Computed values

monoclinic hafnium oxide, H–F defect pair (H_i–F_O), on the O site with 3 Hf neighbours at a mean 2.08 Å, net spin 1 μB at charge +1 and 0 μB at charge 0, in a metastable form at charge 0 by HSE06 (remark: one charge is never the lowest (negative U); a lower electronic state was found; the host also self-traps holes; such energies were too low in their lab check) → Eem for hole capture at q = 0 (vertical, if radiative) 4.65 eV
wurtzite gallium nitride (P63mc, hexagonal), Si substituting for N (Si_N), net spin 1 μB at charge 0 and 0 μB at charge -1 by HISS (remark: such values missed their lab check) → vertical luminescence energy for conduction-band electron capture, initial defect charge 0 1.33 eV, vertical photoionization energy for electron emission from charge state -1 2.54 eV, Eem for hole capture at q = -1 (vertical, if radiative) 1.52 eV, vertical hole photoionization energy of the defect in charge state 0 2.73 eV